Simulation summary

## Br₃FFr₆H₂ (Cm, No. 8)
DFT (PBEsol) results
mixing energy relative to Fr₃HF₂ and Fr₃HBr₂ in the P-3m1 structure: 21.06 meV/atom

## CuCNS (P63mc), Nb substituting for Cu, 1 in 8
HSE06 hybrid DFT results
substitutional energy: 2.7 eV

## HfI₆Na₂, neutral Na vacancy in a sheet, 36-atom cell
mTASK results
total magnetic moment per cell: 1 Bohr magnetons
highest spin magnetic moment among all atomic sites: 0.096 Bohr magnetons

## Ge₇Si₅ (Pm, No. 6)
HISS results
calculated largest energy gap near the Fermi level: 1.314 eV
calculated energy separation between the highest filled and lowest empty states: 1.314 eV

## PbCdSn2Te4 (P2/m), neutral Te vacancy (next to 1 Cd, 2 Pb and 3 Sn), 32-atom cell
r2SCAN meta-GGA results
mean outward relaxation of the nearest neighbours around the defect: -0.072 Å
largest displacement of a host atom: 0.452 Å

## Ca₃Cu₄Ni₄ (I-42m, No. 121)
DFT (PBEsol) results
N(E) within ~0.4 eV of EF: 0.701 states/eV per atom

## CuMgPd₂ (P4/mmm, No. 123), neutral Mg vacancy, 32-atom cell
r2SCAN meta-GGA results
N(E) within ~0.4 eV of EF: 0.263 states/eV per atom

## Ag₂Bi₂O₂SSe (P4mm, No. 99)
optPBE-vdW results
calculated largest energy gap near the Fermi level: 0.500 eV
calculated energy separation between the highest filled and lowest empty states: 0.500 eV

## BiCa₈Sb₅ (I-4, No. 82), Sb-site Sn (site 1 of 2), 1 in 10
AM05 results
N(E) within ~0.4 eV of EF: 0.536 states/eV per atom

## beta-K2SO4-type Ba₂O₄Si, Si-site Ga, 1 in 4
r2SCAN+D4 results
total magnetic moment per cell: 1 Bohr magnetons
highest spin magnetic moment among all atomic sites: 0.300 Bohr magnetons

## ordered Sn₀.₅Ge₀.₅SSe (Cm, No. 8), isolated sheet, 2 layers
PBEsol+D3(BJ) results
remark: doubtful
E_vac − E_CBM: 5.4 eV

## (110) Mo₃V surface (Fm-3m, No. 225), 6.5 Å film
r2SCAN meta-GGA results
remark: doubtful
N(E) within ~0.2 eV of EF: 1.113 states/eV per atom

## SrInBi2 (P4/mmm), neutral Sr-on-In antisite, 32-atom cell, from the pure elements
DFT (PBEsol) results
remark: doubtful
ΔEf: -1.0 eV

## ordered Ga₀.₈₇₅Al₀.₁₂₅As₀.₂₅Sb₀.₇₅ (Pm, No. 6), neutral Sb vacancy (site 2 of 6), 32-atom cell
r2SCAN meta-GGA results
calculated energy separation between the highest filled and lowest empty states: 0.000 eV

## WMn2Pt9 (P4/mmm)
rMS-RPBEl results
N(E) within ~0.4 eV of EF: 0.706 states/eV per atom
near-EF spin polarization: 24.75 %
highest spin magnetic moment among all atomic sites: 4.109 Bohr magnetons

## Co₂La₅Te (Fmmm, No. 69), Co-site Ni, 1 in 8
r2SCAN meta-GGA results
remark: doubtful: it includes the strain energy of another functional's geometry
substitutional energy: -1.0 eV